Computed values

At the r2SCAN level, ScZr3Zn6 in P21/m shows a mean Sc Bader volume of 11.6 Å3, a mean Zr Bader volume of 16.6 Å3 and a mean Zn Bader volume of 18.9 Å3.
According to r2SCAN, monoclinic Co2Ge4La3 in C2/m, no. 12 has a mean La Bader volume of 22.8 Å3, a mean Co Bader volume of 18.2 Å3 and a mean Ge Bader volume of 24.2 Å3.